Mg3Ti2O7 in Cmc2_1, hydrogen interstitial by the study of a defect in HSE06 (with r2SCAN's lattice and size correction) → interstitial hydrogen's donor level below the conduction-band bottom, by HSE06 0.60 eV, defect's deepest level by HSE06, from the nearer band edge 0.60 eV, formation energy of interstitial H⁺ at the valence-band top, from H2 gas, by HSE06 -2.15 eV